Computed values

Compound; Space group; System; Functional; Volume [Å³/atom]
C6H6IP; P2_1/m; -; r2SCAN+D3(BJ); 13.4
HgZn4S2Se3; R3m; -2.4% biaxial strain in the (10-10) plane; Stillinger-Weber (force field); 22.0